According to r²SCAN, an O atom (bonded to 4 In; 3.82 Å from the defect) at interstitial H (charge +1; as a hydroxyl; nearest metals In at 2.4 Å, In at 2.5 Å, In at 2.6 Å, Ga at 3.1 Å and In at 3.1 Å) in amorphous oxide with a metal composition of In:Ga:Zn = 3:1:1 (remark: not checked against measurements; a learned potential made the glass; without the cell's charged background, about 0.2 eV higher per unit of positive charge; with the core hole its sign may differ) has an initial-state O 1s core-level binding energy shift relative to the O average in the defect-free film of -0.02 eV and an initial-state chemical shift of the O 1s XPS binding energy from the same atom's defect-free value of 0.20 eV.